{"formula": "ZnRh3", "sg": "Cmmm", "xc": "r2SCAN", "intraband plasma frequency [eV]": 6.95, "√⟨v_F²⟩ [×10⁵ m/s]": 5.50, "ρλ [×10⁻¹⁶ Ω m²]": 5.99, "lowest free-carrier plasma energy [eV]": 6.13, "maximum Drude plasma frequency [eV]": 8.13, "best-axis ρλ [×10⁻¹⁶ Ω m²]": 4.63}
{"formula": "Co2FeMnP2", "sg": "Pmc2_1", "xc": "r2SCAN", "intraband plasma frequency [eV]": 1.47, "√⟨v_F²⟩ [×10⁵ m/s]": 2.23, "ρλ [×10⁻¹⁶ Ω m²]": 57.8, "lowest free-carrier plasma energy [eV]": 1.37, "maximum Drude plasma frequency [eV]": 1.60, "best-axis ρλ [×10⁻¹⁶ Ω m²]": 54.4}
{"formula": "Ti3C2O", "sg": "C2/m", "xc": "r2SCAN", "intraband plasma frequency [eV]": 4.54, "√⟨v_F²⟩ [×10⁵ m/s]": 4.60, "ρλ [×10⁻¹⁶ Ω m²]": 11.8, "lowest free-carrier plasma energy [eV]": 4.01, "maximum Drude plasma frequency [eV]": 4.79, "best-axis ρλ [×10⁻¹⁶ Ω m²]": 10.7}
{"formula": "PdCd", "sg": "P4/mmm", "xc": "r2SCAN", "intraband plasma frequency [eV]": 7.17, "√⟨v_F²⟩ [×10⁵ m/s]": 12.0, "ρλ [×10⁻¹⁶ Ω m²]": 11.8, "lowest free-carrier plasma energy [eV]": 6.32, "maximum Drude plasma frequency [eV]": 8.63, "best-axis ρλ [×10⁻¹⁶ Ω m²]": 8.55}
{"formula": "Au2PoS", "sg": "Cm", "xc": "r²SCAN+rVV10", "intraband plasma frequency [eV]": 1.89, "√⟨v_F²⟩ [×10⁵ m/s]": 4.92, "ρλ [×10⁻¹⁶ Ω m²]": 71.3, "lowest free-carrier plasma energy [eV]": 1.17, "maximum Drude plasma frequency [eV]": 2.22, "best-axis ρλ [×10⁻¹⁶ Ω m²]": 53.3}
{"formula": "InSn4Se5", "sg": "Immm", "xc": "r²SCAN+rVV10", "intraband plasma frequency [eV]": 2.57, "√⟨v_F²⟩ [×10⁵ m/s]": 6.29, "ρλ [×10⁻¹⁶ Ω m²]": 48.9, "lowest free-carrier plasma energy [eV]": 2.40, "maximum Drude plasma frequency [eV]": 2.79, "best-axis ρλ [×10⁻¹⁶ Ω m²]": 38.9}
{"formula": "CoSc2As2", "sg": "P6_3/mmc", "xc": "r2SCAN", "intraband plasma frequency [eV]": 1.42, "√⟨v_F²⟩ [×10⁵ m/s]": 2.75, "ρλ [×10⁻¹⁶ Ω m²]": 69.5, "lowest free-carrier plasma energy [eV]": 1.32, "maximum Drude plasma frequency [eV]": 1.47, "best-axis ρλ [×10⁻¹⁶ Ω m²]": 65.6}
{"formula": "Ta2Pt9Al", "sg": "P4/mmm", "xc": "r2SCAN", "intraband plasma frequency [eV]": 2.38, "√⟨v_F²⟩ [×10⁵ m/s]": 2.44, "ρλ [×10⁻¹⁶ Ω m²]": 23.6, "lowest free-carrier plasma energy [eV]": 1.75, "maximum Drude plasma frequency [eV]": 2.63, "best-axis ρλ [×10⁻¹⁶ Ω m²]": 19.2}
{"formula": "AgPd2Mn", "sg": "P4/mmm", "xc": "r2SCAN", "intraband plasma frequency [eV]": 6.02, "√⟨v_F²⟩ [×10⁵ m/s]": 8.94, "ρλ [×10⁻¹⁶ Ω m²]": 13.0, "lowest free-carrier plasma energy [eV]": 5.99, "maximum Drude plasma frequency [eV]": 6.08, "best-axis ρλ [×10⁻¹⁶ Ω m²]": 12.9}
{"formula": "PtCa2Ge3", "sg": "Fmmm", "xc": "r2SCAN", "intraband plasma frequency [eV]": 3.22, "√⟨v_F²⟩ [×10⁵ m/s]": 5.11, "ρλ [×10⁻¹⁶ Ω m²]": 25.9, "lowest free-carrier plasma energy [eV]": 2.42, "maximum Drude plasma frequency [eV]": 3.72, "best-axis ρλ [×10⁻¹⁶ Ω m²]": 19.5}
{"formula": "CrAu5", "sg": "Amm2", "xc": "r2SCAN", "intraband plasma frequency [eV]": 5.13, "√⟨v_F²⟩ [×10⁵ m/s]": 7.81, "ρλ [×10⁻¹⁶ Ω m²]": 15.4, "lowest free-carrier plasma energy [eV]": 4.72, "maximum Drude plasma frequency [eV]": 5.61, "best-axis ρλ [×10⁻¹⁶ Ω m²]": 13.9}
{"formula": "ZnHf", "sg": "Cmcm", "xc": "r2SCAN", "intraband plasma frequency [eV]": 4.65, "√⟨v_F²⟩ [×10⁵ m/s]": 4.44, "ρλ [×10⁻¹⁶ Ω m²]": 11.1, "lowest free-carrier plasma energy [eV]": 3.48, "maximum Drude plasma frequency [eV]": 5.58, "best-axis ρλ [×10⁻¹⁶ Ω m²]": 8.38}
{"formula": "CuPdCe2Sb4", "sg": "P-4m2", "xc": "r²SCAN+rVV10", "intraband plasma frequency [eV]": 3.18, "√⟨v_F²⟩ [×10⁵ m/s]": 3.64, "ρλ [×10⁻¹⁶ Ω m²]": 20.1, "lowest free-carrier plasma energy [eV]": 1.85, "maximum Drude plasma frequency [eV]": 3.67, "best-axis ρλ [×10⁻¹⁶ Ω m²]": 15.8}
{"formula": "Ni9V2Sb", "sg": "P4/mmm", "xc": "r2SCAN", "intraband plasma frequency [eV]": 2.05, "√⟨v_F²⟩ [×10⁵ m/s]": 1.54, "ρλ [×10⁻¹⁶ Ω m²]": 19.9, "lowest free-carrier plasma energy [eV]": 1.42, "maximum Drude plasma frequency [eV]": 2.30, "best-axis ρλ [×10⁻¹⁶ Ω m²]": 15.8}
{"formula": "Au2ScLa3", "sg": "Ibam", "xc": "r2SCAN", "intraband plasma frequency [eV]": 2.68, "√⟨v_F²⟩ [×10⁵ m/s]": 2.87, "ρλ [×10⁻¹⁶ Ω m²]": 20.6, "lowest free-carrier plasma energy [eV]": 2.26, "maximum Drude plasma frequency [eV]": 2.96, "best-axis ρλ [×10⁻¹⁶ Ω m²]": 17.7}
{"formula": "GaAl4", "sg": "R-3m", "xc": "r2SCAN", "intraband plasma frequency [eV]": 11.26, "√⟨v_F²⟩ [×10⁵ m/s]": 14.5, "ρλ [×10⁻¹⁶ Ω m²]": 5.94, "lowest free-carrier plasma energy [eV]": 11.21, "maximum Drude plasma frequency [eV]": 11.37, "best-axis ρλ [×10⁻¹⁶ Ω m²]": 5.90}
{"formula": "Ba6NiPt2", "sg": "C2/m", "xc": "r²SCAN+rVV10", "intraband plasma frequency [eV]": 2.42, "√⟨v_F²⟩ [×10⁵ m/s]": 4.64, "ρλ [×10⁻¹⁶ Ω m²]": 40.6, "lowest free-carrier plasma energy [eV]": 2.32, "maximum Drude plasma frequency [eV]": 2.50, "best-axis ρλ [×10⁻¹⁶ Ω m²]": 39.0}
{"formula": "AlTa2C MAX phase", "xc": "r2SCAN", "intraband plasma frequency [eV]": 5.01, "√⟨v_F²⟩ [×10⁵ m/s]": 6.67, "ρλ [×10⁻¹⁶ Ω m²]": 13.9, "lowest free-carrier plasma energy [eV]": 2.45, "maximum Drude plasma frequency [eV]": 5.89, "best-axis ρλ [×10⁻¹⁶ Ω m²]": 10.3}
{"formula": "ZrGeAs", "sg": "Pnma", "xc": "r2SCAN", "intraband plasma frequency [eV]": 3.45, "√⟨v_F²⟩ [×10⁵ m/s]": 4.24, "ρλ [×10⁻¹⁶ Ω m²]": 18.6, "lowest free-carrier plasma energy [eV]": 2.29, "maximum Drude plasma frequency [eV]": 3.94, "best-axis ρλ [×10⁻¹⁶ Ω m²]": 13.6}
{"formula": "Y2IrAgAl4", "sg": "Amm2", "xc": "r2SCAN", "intraband plasma frequency [eV]": 3.64, "√⟨v_F²⟩ [×10⁵ m/s]": 5.21, "ρλ [×10⁻¹⁶ Ω m²]": 20.9, "lowest free-carrier plasma energy [eV]": 2.44, "maximum Drude plasma frequency [eV]": 4.79, "best-axis ρλ [×10⁻¹⁶ Ω m²]": 12.5}
{"formula": "La3Ag9Al2", "sg": "Immm", "xc": "r2SCAN", "intraband plasma frequency [eV]": 3.24, "√⟨v_F²⟩ [×10⁵ m/s]": 4.08, "ρλ [×10⁻¹⁶ Ω m²]": 20.7, "lowest free-carrier plasma energy [eV]": 2.64, "maximum Drude plasma frequency [eV]": 3.80, "best-axis ρλ [×10⁻¹⁶ Ω m²]": 16.5}
{"formula": "Sr5CaZn6", "sg": "Cmmm", "xc": "r2SCAN", "intraband plasma frequency [eV]": 4.24, "√⟨v_F²⟩ [×10⁵ m/s]": 5.40, "ρλ [×10⁻¹⁶ Ω m²]": 16.6, "lowest free-carrier plasma energy [eV]": 3.93, "maximum Drude plasma frequency [eV]": 4.49, "best-axis ρλ [×10⁻¹⁶ Ω m²]": 15.8}
{"formula": "La6TeSe3S2", "sg": "C2/m", "xc": "r²SCAN+rVV10", "intraband plasma frequency [eV]": 3.76, "√⟨v_F²⟩ [×10⁵ m/s]": 5.10, "ρλ [×10⁻¹⁶ Ω m²]": 19.3, "lowest free-carrier plasma energy [eV]": 3.35, "maximum Drude plasma frequency [eV]": 4.04, "best-axis ρλ [×10⁻¹⁶ Ω m²]": 17.5}
{"formula": "La5In2Ga", "sg": "Pbam", "xc": "r2SCAN", "intraband plasma frequency [eV]": 1.85, "√⟨v_F²⟩ [×10⁵ m/s]": 2.52, "ρλ [×10⁻¹⁶ Ω m²]": 38.7, "lowest free-carrier plasma energy [eV]": 1.47, "maximum Drude plasma frequency [eV]": 2.25, "best-axis ρλ [×10⁻¹⁶ Ω m²]": 27.6}
{"formula": "CuNi6Ta", "sg": "P-6m2", "xc": "r2SCAN", "intraband plasma frequency [eV]": 2.47, "√⟨v_F²⟩ [×10⁵ m/s]": 2.10, "ρλ [×10⁻¹⁶ Ω m²]": 20.2, "lowest free-carrier plasma energy [eV]": 2.46, "maximum Drude plasma frequency [eV]": 2.49, "best-axis ρλ [×10⁻¹⁶ Ω m²]": 18.0}
{"formula": "Nb5ZrC4", "sg": "C2/m", "xc": "r2SCAN", "intraband plasma frequency [eV]": 2.97, "√⟨v_F²⟩ [×10⁵ m/s]": 3.39, "ρλ [×10⁻¹⁶ Ω m²]": 21.2, "lowest free-carrier plasma energy [eV]": 2.31, "maximum Drude plasma frequency [eV]": 3.36, "best-axis ρλ [×10⁻¹⁶ Ω m²]": 17.1}
{"formula": "NaCl-type HoP", "xc": "r2SCAN", "intraband plasma frequency [eV]": 2.05, "√⟨v_F²⟩ [×10⁵ m/s]": 6.69, "ρλ [×10⁻¹⁶ Ω m²]": 80.4}
{"formula": "Gd3Li4Si4", "sg": "Immm", "xc": "r2SCAN", "intraband plasma frequency [eV]": 2.38, "√⟨v_F²⟩ [×10⁵ m/s]": 4.55, "ρλ [×10⁻¹⁶ Ω m²]": 41.1, "lowest free-carrier plasma energy [eV]": 1.61, "maximum Drude plasma frequency [eV]": 3.25, "best-axis ρλ [×10⁻¹⁶ Ω m²]": 22.1}
{"formula": "Mg2Ni5B2As", "sg": "P4/mbm", "xc": "r2SCAN", "intraband plasma frequency [eV]": 3.60, "√⟨v_F²⟩ [×10⁵ m/s]": 3.45, "ρλ [×10⁻¹⁶ Ω m²]": 13.9, "lowest free-carrier plasma energy [eV]": 3.06, "maximum Drude plasma frequency [eV]": 4.49, "best-axis ρλ [×10⁻¹⁶ Ω m²]": 9.82}
{"formula": "Zr2Se3", "sg": "C2/m", "xc": "r2SCAN", "intraband plasma frequency [eV]": 3.65, "√⟨v_F²⟩ [×10⁵ m/s]": 4.90, "ρλ [×10⁻¹⁶ Ω m²]": 19.3, "lowest free-carrier plasma energy [eV]": 2.84, "maximum Drude plasma frequency [eV]": 4.02, "best-axis ρλ [×10⁻¹⁶ Ω m²]": 16.8}
{"formula": "Zn3AuSc4", "sg": "P4/mmm", "xc": "r2SCAN", "intraband plasma frequency [eV]": 4.05, "√⟨v_F²⟩ [×10⁵ m/s]": 4.14, "ρλ [×10⁻¹⁶ Ω m²]": 13.3, "lowest free-carrier plasma energy [eV]": 3.47, "maximum Drude plasma frequency [eV]": 4.31, "best-axis ρλ [×10⁻¹⁶ Ω m²]": 11.9}
{"formula": "Bi3Ni18AsS16", "sg": "I4/mmm", "xc": "r2SCAN", "intraband plasma frequency [eV]": 1.74, "√⟨v_F²⟩ [×10⁵ m/s]": 2.55, "ρλ [×10⁻¹⁶ Ω m²]": 46.6, "lowest free-carrier plasma energy [eV]": 1.46, "maximum Drude plasma frequency [eV]": 2.19, "best-axis ρλ [×10⁻¹⁶ Ω m²]": 29.9}